Calculated properties

## Al5Sb3Te3 (Pmm2), (110) surface
the study of adsorption in HSE06 (starting from r2SCAN+rVV10's structures) results
HSE06 adsorption energy of H: -0.06 eV

## Bi3Pt (Im-3)
r2SCAN results
net spin moment: 0.00 μB/atom

## BaBi3Ca (Pnna)
r2SCAN+rVV10 results
density ρ: 7.66 g cm⁻³
decomposition energy (negative if stable): 12 meV per atom
cohesive energy of the solid: 3.26 eV atom⁻¹
DOS at the Fermi level: 0.24 per eV per atom

## AlGa3N20O56 (I-4), without spin polarization
HSE06+D3 results
volume per atom: 13.1 Å³/atom